Computed values

Q: What does r²SCAN+U give for As2BaO8V (C2/m)?
A: The formation energy from the elements is -2.14 eV/atom.

Q: What does r²SCAN+rVV10 give for Cl2GeI2Tl2 (I4/mmm)?
A: The 6s-projected electron count per Tl site in the occupied bands is 2.0, the band center ε_6s − E_VBM of occupied Tl states is -4.98 eV, the 6p-projected electron count per Tl site in the occupied bands is 0.8, the 4s-projected electron count per Ge site in the occupied bands is 1.9, the band center ε_4s − E_VBM of occupied Ge states is -6.91 eV and the 4p-projected electron count per Ge site in the occupied bands is 1.7.

Q: What does DFT (r2SCAN) give for Ba2Ir3PtSn4 (P-4m2)?
A: The theoretical electronic band gap is 0.00 eV.

Task: estimate the r²SCAN+rVV10 result for FNpS2Tl (P21/m).
Answer: electron effective mass m* 8.60 m_e

Q: What does r²SCAN+rVV10 give for AgNa3Np2Te6 (C2/m)?
A: The VB1–VB2 splitting in the spin channel of the VBM is 0.00 eV.

Task: estimate the DFT (r2SCAN) result for Au8Ba3Ga3 (C2/m).
Answer: Ba-5d N(EF) per eV per Ba atom 0.61, Au-5d N(EF) per eV per Au atom 0.090, Ga-4s N(EF) per eV per Ga atom 0.10 and Ga-4p N(EF) per eV per Ga atom 0.80

Q: What does DFT (r2SCAN) give for Ag2Al7Zr3 (R-3m)?
A: The ωp is 2.94 eV, the vF,rms is 4.35 ×10⁵ m/s, the ρλ is 27.0 ×10⁻¹⁶ Ω m², the minimum unscreened plasma frequency is 2.75 eV, the plasma frequency along the direction where it is highest is 3.03 eV and the ρλ along the most favorable axis is 24.7 ×10⁻¹⁶ Ω m².

Task: estimate the r²SCAN+rVV10 result for Na4PaSe8Y3 (R-3m).
Answer: average Na Bader charge 0.86 e, average Y Bader charge 1.93 e, average Pa Bader charge 1.99 e and average Se Bader charge -1.40 e

Q: What does DFT (r2SCAN) give for NbSn2Ta4 (R-3m)?
A: The unscreened intraband plasma energy is 3.39 eV, the lowest bare plasma energy over all polarisations is 3.29 eV, the lowest plasmon frequency is 19.45 eV, the solar absorptivity of the opaque material is 44 %, the daylight transmittance of a 10 nm film is 22 % and the width of the hyperbolic frequency range is 0.00 eV.

Q: What does r²SCAN+rVV10 give for C16H12N2O4PbS (P-1)?
A: The energy above the convex hull is 201 meV/atom, the atomisation energy per atom is 5.22 eV/atom, the ρ is 2.47 g/cm3 and the spin-orbit-corrected formation energy per atom is -0.250 eV/atom.

Q: What does DFT (r2SCAN) give for Cu2MgPdSc4 (R-3m)?
A: The ωp is 3.80 eV, the vF,rms is 3.85 ×10⁵ m/s, the ρλ is 13.9 ×10⁻¹⁶ Ω m², the minimum unscreened plasma frequency is 3.25 eV, the plasma frequency along the direction where it is highest is 4.05 eV and the ρλ along the most favorable axis is 12.4 ×10⁻¹⁶ Ω m².

Q: What does DFT (r2SCAN) give for La2ScRh4Sn3 (P-4m2)?
A: The La-5d N(EF) per eV per La atom is 0.89, the La-4f N(EF) per eV per La atom is 0.093, the Sc-3d N(EF) per eV per Sc atom is 0.75, the Rh-4d N(EF) per eV per Rh atom is 0.47, the Sn-5s N(EF) per eV per Sn atom is 0.039 and the Sn-5p N(EF) per eV per Sn atom is 0.49.

Task: estimate the DFT (r2SCAN) result for As3GePd4Sr2 (P-4m2).
Answer: Im ε_inter at ħω = 3 eV 4.1 and Im ε_inter at ħω = 5 eV 6.4

Task: estimate the r²SCAN+rVV10 result for C14H24Cl12MnN8Nb6 (Fm-3m).
Answer: energy above the convex hull 258 meV/atom, atomisation energy per atom 4.53 eV/atom and ρ 2.46 g/cm3

Task: estimate the DFT (r2SCAN) result for BaPdAuGaSn (P4/nmm).
Answer: N(EF) 0.52 per eV per atom

Q: What does DFT (r2SCAN) give for Nb4Ru5Sc (P4/mmm)?
A: The Sc-3d N(EF) per eV per Sc atom is 0.18, the Nb-4d N(EF) per eV per Nb atom is 1.19 and the Ru-4d N(EF) per eV per Ru atom is 0.74.